Q: What does binary-encounter-Bethe (BEB) theory on G0W0 levels//ωB97X-D3(BJ) give for gaseous Ni(C2H4)(CO)3 (name: tricarbonyl(ethylene)nickel) (remark: not checked against measurements)?
A: The peak total electron-impact ionization cross section is 18.5 Å² and the electron energy at the peak of the ionization cross section is 96 eV.

Q: What does r2SCAN+rVV10 on rescaled r2SCAN geometries give for B bound to the N vacancy in hexagonal Ti2AlN in P63/mmc (B coordinated by 6 Ti, vacancy formation energy included, B from B2H6 releasing H2, removed N referenced to elemental N) (remark: not checked against measurements)?
A: The solution energy (without zero-point energy) is 3.17 eV and the solution energy (with zero-point energy from r2SCAN) is 2.85 eV.

Task: estimate the r2SCAN result for As on Si's site next to F on C's site in 4H-SiC in P63mc (4H polytype, charge +2, on the C site with 4 Si at 1.89 Å and the Si site with 4 C at 1.89 to 1.90 Å, atom: F with 2 Si at 1.83 to 1.84 Å, part of the defect).
Answer: Bader charge of F (ground state) -0.98 e

Task: estimate the r2SCAN with a full core hole result for an O atom (neighbours In at 2.09 Å (which has 5 O), In at 2.11 Å (6 O), In at 2.18 Å (5 O)) in amorphous indium gallium zinc oxide with an atomic ratio of In:Ga:Zn = 1:1:2 (quenched structure 7 without defects, reorganized into a lower-energy form, spectrum broadened by 1 eV, energy scale aligned using the measured ZnO peak) (remark: such values missed their lab check; a learned potential made the glass).
Answer: onset of the O K-edge absorption (where the cross-section reaches 0.25 Mb) 531.00 eV, centroid of the O K-edge absorption (over 528 to 548 eV) 538.26 eV, peak energy of the O K-edge absorption (1st of 4 peaks) 532.5 eV, peak energy of the O K-edge absorption (2nd of 4 peaks) 536.4 eV, peak energy of the O K-edge absorption (3rd of 4 peaks) 539.7 eV and peak energy of the O K-edge absorption (4th of 4 peaks) 541.4 eV

Q: What does ωB97M-V//ωB97X-D3(BJ) give for the protolytic elimination of HI from HfI4 + PH3 to form Hf(PH2)I3 in the gas phase?
A: The Eckart tunneling factor at the highest transition state (100 °C) is 1.2, the Eckart tunneling factor at the highest transition state (200 °C) is 1.1, the Eckart tunneling factor at the highest transition state (300 °C) is 1.1 and the Eckart tunneling factor at the highest transition state (400 °C) is 1.1.

Q: What does HSE06 on r2SCAN geometries give for an O atom (neighbours Ga at 1.84 Å (which has 4 O), Ga at 1.90 Å (5 O), Ga at 1.94 Å (4 O); 1.95 Å from the defect) at an O vacancy with one H 4.0 Å away (charge +1; as H on metal; the missing O was bonded to 3 Ga; the metals nearest to the vacant site are Ga at 1.7 Å, Ga at 2.1 Å, Ga at 2.4 Å, Ga at 3.0 Å and Ga at 3.4 Å) in amorphous Ga-Zn oxide (Ga:Zn = 5:1) (remark: such values missed their lab check; a learned potential made the glass; includes a lasting rearrangement of the glass)?
A: The quadrupole coupling C_Q of ¹⁷O is 4.18 MHz and the field-gradient asymmetry η is 0.72.

Q: What does LAK ΔSCF on r2SCAN geometries give for an In atom (with a share of the trapped electrons; neighbours O at 2.08, 2.09 and 2.24 Å; nearest metal In at 2.92 Å; 1.36 Å from the defect) at an O vacancy (charge 0; the missing O was bonded to 4 In; nearest metals In at 1.4 Å, In at 2.1 Å, In at 2.2 Å, In at 2.5 Å and In at 3.8 Å) in amorphous In-Ga-Zn oxide (In:Ga:Zn = 10:1:1) (remark: not checked against measurements; a learned potential made the glass; it may ionize in a larger cell)?
A: The core-level In 3d binding-energy shift (relative to its element's mean in the defect-free film) is -0.33 eV.

Task: estimate the DD-PBE0 on HSE06 geometries result for the B_Ga–H_i complex in zinc-blende GaAs (charge 0, spin 1/2, about C3v symmetry, nucleus: Ga with 4 As at 2.43 to 2.45 Å, 2.43 Å from the atom with the most spin, mean of 3 alike) (remark: the isotropic part lacks core polarization).
Answer: isotropic ⁶⁹Ga hyperfine coupling a -45.8 MHz and axial ⁶⁹Ga hyperfine coupling b (A∥ = a + 2b) 0.05 MHz